Calculated properties

Within r2SCAN+D4, HfZrCl6 [P-31m] is found to have a mass density of 3.72 g/cm³ and an energy relative to competing phases of 41 meV per atom.